DFT results

AgRb2S4Ta (010) surface [Fddd, no. 70], film thickness 10.1 Å by r²SCAN → conduction band minimum below the vacuum level 3.08 eV